At the r2SCAN with semicore states level, a Ga atom (bonded to 5 O at 1.83 to 2.08 Å) in InGaZnO4 in the amorphous state (non-defective cell, melt-quench realization 4) (remark: such values missed their lab check; a learned potential made the glass) shows a ⁷¹Ga quadrupole coupling constant (C_Q) of 16.1 MHz.